We ran r2SCAN meta-GGA on the (110) surface of TaWN2 in Cmc21 (8.1 Å film) and found that its mean NN distance is 2.095 Å, its film thickness (nucleus to nucleus) is 6.943 Å and its separation of the closest pair of atoms is 2.010 Å.

We ran r2SCAN meta-GGA on the (110) surface plane of intermetallic Ti3TaRu4 in P4/mmm (10.9 Å thin film) and found that its mean NN distance is 2.594 Å, its film thickness (nucleus to nucleus) is 8.949 Å and its separation of the closest pair of atoms is 2.463 Å.

When the (010) surface plane of yttrium platinum silicide (Y2PtSi) in Amm2 (7.9 Å thin film) is calculated with r2SCAN meta-GGA, the mean NN distance is 2.706 Å, the film thickness (nucleus to nucleus) is 6.057 Å and the separation of the closest pair of atoms is 2.368 Å.

We ran DFT (PBEsol) on a (110) thin film of palladium telluride (Pd3Te) (~14 Å thick, outermost Pd replaced by Zr) (remark: doubtful: the cells may differ in a second way, such as a distortion that only some of them made, so their differences needn't come from the stated change) and found that its mean NN distance is 2.645 Å, its distance between the outermost atomic planes is 14.03 Å and its distance from a substituent to the closest unsubstituted atom of the slab is 2.647 Å.

We ran HSE06+D3 on a two-dimensional crystal of magnesium gold fluoride (MgAu2F8) in C2/m (1L) and found that its mean NN distance is 1.923 Å, its distance between the outermost atomic planes is 2.977 Å, its lattice parameter a is 6.490 Å and its lattice parameter b is 8.967 Å.

We ran r2SCAN meta-GGA on the (11-20) surface plane of intermetallic CaMgAu4In2 in R-3m (11.9 Å thin film) and found that its mean NN distance is 2.830 Å, its film thickness (nucleus to nucleus) is 9.811 Å and its separation of the closest pair of atoms is 2.689 Å.

We ran HSE06 hybrid DFT on the (100) surface plane of intermetallic RbMgBi in P4/nmm (9.9 Å thin film) and found that its mean NN distance is 3.163 Å, its film thickness (nucleus to nucleus) is 7.828 Å and its separation of the closest pair of atoms is 2.850 Å.

When the (110) surface plane of cadmium zinc sulfide (CdZnS2) in Pmn2_1 (3.4 Å thin film) is calculated with HSE06 hybrid DFT, the mean NN distance is 2.309 Å, the film thickness (nucleus to nucleus) is 1.708 Å and the separation of the closest pair of atoms is 2.259 Å.

We ran HSE06 hybrid DFT on the (11-20) surface plane of magnesium lead tin sulfide (Mg2Pb2SnS5) in R3m (7.9 Å thin film) and found that its mean NN distance is 2.529 Å, its film thickness (nucleus to nucleus) is 7.216 Å and its separation of the closest pair of atoms is 2.436 Å.

When the (110) surface plane of post-perovskite MgSiO3 (10.3 Å thin film) is calculated with HSE06 hybrid DFT, the mean NN distance is 1.795 Å, the film thickness (nucleus to nucleus) is 9.525 Å and the separation of the closest pair of atoms is 1.645 Å.

When a (100) thin film of intermetallic TaIr2Ga (~8 Å slab cut parallel to {110} of the tetragonal parent structure, with Si occupying the outermost Ga sites) is calculated with DFT (PBEsol), the mean NN distance is 2.664 Å, the distance between the outermost atomic planes is 6.088 Å and the distance from a substituent to the closest unsubstituted atom of the slab is 2.716 Å.

When the (001) surface plane of intermetallic NiCu2Sn4 in C2/m (10.3 Å thin film) is calculated with r2SCAN meta-GGA, the mean NN distance is 2.600 Å, the film thickness (nucleus to nucleus) is 8.432 Å and the separation of the closest pair of atoms is 2.537 Å.

When the (10-11) surface plane of intermetallic BaCa2Mg2Sn2 in R-3m (13.0 Å thin film) is calculated with DFT (PBEsol), the mean NN distance is 3.114 Å, the film thickness (nucleus to nucleus) is 12.25 Å and the separation of the closest pair of atoms is 2.894 Å.

When the (100) surface plane of GeSiC in I-4m2 (8.3 Å thin film) is calculated with r2SCAN meta-GGA, the mean NN distance is 1.975 Å, the film thickness (nucleus to nucleus) is 8.124 Å and the separation of the closest pair of atoms is 1.823 Å.

We ran r2SCAN meta-GGA on the (11-20) surface plane of VTi3C2Sb2 in P3m1 (6.4 Å thin film) and found that its mean NN distance is 2.202 Å, its film thickness (nucleus to nucleus) is 5.652 Å and its separation of the closest pair of atoms is 1.934 Å.

When a two-dimensional crystal of ZrHf2S4Se2 in C2 (3-layer-thick film) is calculated with HSE06+D3, the mean NN distance is 2.560 Å, the distance between the outermost atomic planes is 15.48 Å and the average spacing between adjacent layers is 6.133 Å.

We ran r2SCAN meta-GGA on the (110) surface plane of intermetallic Sc2ZnAl in P4/mmm (9.3 Å thin film) and found that its mean NN distance is 2.871 Å, its film thickness (nucleus to nucleus) is 7.356 Å and its separation of the closest pair of atoms is 2.835 Å.

We ran DFT (PBEsol) on the (100) surface plane of intermetallic U2Ni2In in P4/mbm (7.4 Å thin film) and found that its mean NN distance is 2.580 Å, its film thickness (nucleus to nucleus) is 5.885 Å and its separation of the closest pair of atoms is 2.484 Å.

We ran r2SCAN meta-GGA on the (101) surface plane of intermetallic RuNi2Al3 in P4/mmm (5.6 Å thin film) and found that its mean NN distance is 2.411 Å, its film thickness (nucleus to nucleus) is 4.462 Å and its separation of the closest pair of atoms is 2.380 Å.

We ran DFT (PBEsol) on a (010) thin film of Ga3PAs2 (approximately 10 Å in thickness, {10-10}-oriented in the parent hexagonal frame, bismuth in place of the outermost arsenic) and found that its mean NN distance is 2.426 Å, its distance between the outermost atomic planes is 9.327 Å and its distance from a substituent to the closest unsubstituted atom of the slab is 2.624 Å.

When the (100) surface plane of ZrHfCN in I-4m2 (9.2 Å thin film) is calculated with r2SCAN meta-GGA, the mean NN distance is 2.213 Å, the film thickness (nucleus to nucleus) is 7.053 Å and the separation of the closest pair of atoms is 2.114 Å.

When the (11-20) surface plane of FeSrO6I in P312 (7.8 Å thin film) is calculated with HSE06 hybrid DFT (remark: not the ground state), the mean NN distance is 1.879 Å, the film thickness (nucleus to nucleus) is 6.812 Å and the separation of the closest pair of atoms is 1.659 Å.

We ran DFT (PBEsol) on the (100) surface plane of intermetallic Mn5Al in Cmmm (7.8 Å thin film) (remark: doubtful) and found that its mean NN distance is 2.329 Å, its film thickness (nucleus to nucleus) is 6.497 Å and its separation of the closest pair of atoms is 2.257 Å.

We ran DFT (PBEsol) on the (110) surface plane of intermetallic Mn2CoZn in P4mm (4.0 Å thin film) and found that its mean NN distance is 2.400 Å, its film thickness (nucleus to nucleus) is 3.088 Å and its separation of the closest pair of atoms is 2.298 Å.